DFT results

[r²SCAN+rVV10] Ir 4-atom cluster on α-cristobalite SiO2(101) with 4.9 Cl per square nanometre, unreacted with the surface (remark: this method missed its lab check; a much lower form may have been missed; rests on an intact structure that is metastable against reacting with the surface; the flat form may be barely stable, or a saddle; the heaped form may be barely stable, or a saddle): energy of the heaped or upright form less the flat-lying form = -1.42 eV